Computed values

a Σ5(310) grain boundary in Mo with C in hole 1 and C in hole 3 and S for its roomy atom and S for its tight atom, in a 3-fold cell; r²SCAN; segregation energy per defect: -1.26 eV; GB energy: 0.13 J/m²; GB expansion e_GB: 1.24 Å; area-specific resistance (ASR): 1.303 fΩ m²
Ru grain boundary on (20-23) with interstitial hole 3 occupied by O; PET-MAD (a learned potential, grain ang: 16, relaxed ang: 12); segregation energy per defect: -0.88 eV; GB expansion e_GB: 0.447 Å
Al for Si in plane 3 (site 1, with 1 Ge and 3 Si as neighbours) at a contact of amorphous Ti0.50(Si,Ge)0.50 on Si0.5Ge0.5, wide sample 3; r²SCAN; V_doped − V_undoped: 1.75 Å^3; residual ΔE after dopant removal: 0.00050 eV; unrecovered volume change after removing the dopant (magnitude): 0.091 Å^3
S for Si in plane 3 (site 3, with 4 Si as neighbours) at a contact of amorphous Ti0.50(Si,Ge)0.50 on Si0.5Ge0.5, wide sample 6; r²SCAN; V_doped − V_undoped: 6.50 Å^3; residual ΔE after dopant removal: 0.0019 eV; unrecovered volume change after removing the dopant (magnitude): 0.57 Å^3
BF + H3SiH2Si–NH2 insertion reaction; ωB97M-V (PySCF, def2-TZVPD); insertion barrier height: 9.32 kJ mol⁻¹
Sn_Si at the a-Mo0.33Si0.67/Si contact (plane 2, site 1, 4 Si neighbours, sample 3); r²SCAN; V_doped − V_undoped: 4.71 Å^3; residual ΔE after dopant removal: 0.040 eV; unrecovered volume change after removing the dopant (magnitude): 1.3 Å^3
clean Σ9(114) boundary in copper; LDA (CP2K, unrelaxed, basis: double-ζ polarised, mesh ang: 24, reach ang: 12, transmission mesh ang: 130); area-specific resistance (ASR): 0.112 fΩ m²
Ge-site P at the junction of amorphous Ti0.50Ge0.50 with Ge (sample no. 1, layer 1, site no. 3, local environment: 2 Ti, 3 Ge); r²SCAN; V_doped − V_undoped: -3.06 Å^3; residual ΔE after dopant removal: -0.00035 eV; unrecovered volume change after removing the dopant (magnitude): 0.049 Å^3
O-covered Zr(0001) under a strain of +1%; r2SCAN (VASP, cutoff ev: 650, free layers: 2, k points: 12, layers: 4); ΔE_ads(O, θ = 1/4 ML): -6.35 eV
Ir Σ9(221) grain boundary with a vacancy at the loose site; r2SCAN (our DFT code, on a learned potential's structure, mesh ang: 24); segregation energy per defect: -1.37 eV; GB energy: 1.52 J/m²
O/Re/Cu/Re(0001); r2SCAN (VASP); ΔE_ads(O, θ = 1/4 ML): -3.77 eV; ν_⊥(O) at 1/4 ML: 540 cm-1
Σ5 twist (100) grain boundary in Cu with S in hole 3 and C for its roomy atom and its tight atom taken out; r2SCAN (VASP, on a learned potential's structure, cutoff ev: 450, mesh ang: 32); segregation energy per defect: -0.37 eV